{"compound": "ScCdInO4", "space_group": "Imma", "system": "-3% uniaxial strain along [100]", "method": "MACE-MPA-0 (machine-learned potential)", "energy relative to the unstrained cell [meV/atom]": 5.684, "uniaxial stress, positive in tension [GPa]": -4.357}
{"compound": "CoCu3", "space_group": "P-6m2", "method": "EAM (force field)", "lowest optical phonon at the zone centre (negative if imaginary) [cm⁻¹]": 72.36}
{"compound": "Sc2InAlN4", "space_group": "P2/m", "system": "+3.6% shear strain between [100] and [010]", "method": "PBEsol", "mean distance to the nearest neighbour [Å]": 2.164, "shortest distance from Al to its first shell of neighbours [Å]": 2.131, "longest distance from Al to its first shell of neighbours [Å]": 2.215}
{"compound": "Au3Ag2In2Sb3", "space_group": "Pm", "method": "WC", "remark": "doubtful: it includes the strain energy of another functional's geometry", "energy of formation [eV/atom]": 0.01}
{"compound": "InGa2As3", "space_group": "Cm", "method": "GFN1-xTB (tight binding)", "volume [Å³/atom]": 24.6}
{"compound": "In3GaAl2Sb6", "space_group": "P3m1", "method": "PET-OMAD-S (machine-learned potential)", "bulk modulus [GPa]": 45}
{"compound": "NbV4C3", "space_group": "P6_3/mmc", "system": "at 5 GPa", "method": "r²SCAN", "volume [Å³/atom]": 10.7}
{"compound": "CoFe3", "space_group": "P4/mmm", "method": "LAK", "density of states within about 0.2 eV of the Fermi level [states/eV per atom]": 0.303, "mean Fermi velocity [10⁵ m/s]": 6.506, "spin polarisation near the Fermi level [%]": -26.13, "largest spin moment on one atom [μB]": 2.825}